Calculated properties

- oxygen on the nitrogen site near the SiO2/Si3N4 interface, distance to interface 2 = 0.5 Å, in a-Si3N4, Si coordination number 3: HSE06 (remark: one site in one model; shallow levels aren't counted) equilibrium charge state for E_F = E_VBM of a-Si3N4 1 e, stable charge state with the Fermi level at the conduction band minimum of a-Si3N4 -1 e